PET-OMAD-S (machine-learned potential) run on MoGeSi (I4mm), neutral Mo vacancy, 27-atom cell, from the pure elements finished: formation energy = 3.16 eV
MACE-MPA-0 (machine-learned potential) run on platinum, neutral oxygen interstitial defect, 27-atom cell, μi = μi(pure element) finished: formation energy = 1.66 eV
DFT (PBEsol) run on Ta2Nb4C3 (C2/m), neutral Nb vacancy (site 2 of 2), 27-atom cell, from the pure elements finished: formation energy = 5.39 eV
DFT (PBEsol) run on monoclinic AlGaNa2O4 (#7), neutral gallium vacancy, 32-atom cell, μi = μi(pure element) finished: formation energy = 10.17 eV